DFT results

Task: estimate the r2SCAN on HSE06 geometries result for the Sn_Ga–Cd_Ga center in wurtzite gallium nitride (No. 186) (charge +1, spin 1/2, about Cs symmetry, nucleus: Ga with 4 N at 1.94 to 1.95 Å, 4.35 Å from the atom with the most spin, mean of 2 alike).
Answer: ⁶⁹Ga quadrupolar coupling constant CQ 2.77 MHz and net unpaired spin inside the atomic Voronoi polyhedron 0.000 electrons